Formula & Symmetry & System & Theory & Remark & Average distance from the Se site to its first coordination shell [angstrom] \\
\hline
C$_{13}$H$_{10}$N$_{4}$Se$_{5}$ & C2, monoclinic & - & r²SCAN+D3(BJ) & doubtful: the cells may differ in a second way, such as a distortion that only some of them made, so their differences needn't come from the stated change & 1.898 \\
C$_{5}$H$_{8}$Se$_{3}$ & C2/c, monoclinic & - & HSE06+D3 & - & 1.887 \\
Fe$_{2}$Ga$_{2}$Se$_{5}$ & P$\bar{3}$m1, trigonal & on the lattice of Fe2Ga2S5 & r²SCAN+rVV10 & doubtful & 2.449 \\
Mg$_{8}$TiSi$_{3}$Se$_{16}$ & Pm, monoclinic & - & r2SCAN & - & 2.490 \\
CuInW$_{2}$Se$_{8}$ & C2/c, monoclinic & - & PBEsol & - & 2.550 \\
AuAsSe$_{4}$ & C2/c, monoclinic & - & HSE06 & - & 2.358 \\
C$_{6}$H$_{7}$NSe$_{3}$ & P2$_{1}$/m, monoclinic & - & HSE06+D3 & - & 1.849 \\
Sr$_{3}$WSe$_{6}$ & C2/m, monoclinic & - & r2SCAN & - & 2.521 \\
BaSeCl & C2/m, monoclinic & - & r2SCAN & - & 2.404 \\
Ba$_{2}$BiSb$_{3}$Se$_{8}$ & Cm, monoclinic & - & r²SCAN+D3(BJ) & - & 2.754 \\
C$_{4}$Se$_{6}$ & P2$_{1}$/c, monoclinic & - & rVV10 & - & 1.897 \\
Nb$_{2}$PdSe$_{4}$ & C2/m, monoclinic & - & PBEsol & - & 2.624 \\
Cr$_{3}$AgSe$_{8}$ & C2/m, monoclinic & - & PBEsol & - & 2.219 \\
Cr5NiSe8 & P2/m & - & r2SCAN & - & 2.567 \\
CaSeF & C2/m & - & HSE06 & - & 2.370 \\
Pb$_{2}$SnZnSe$_{4}$ & Pm, monoclinic & - & HSE06 & - & 2.703 \\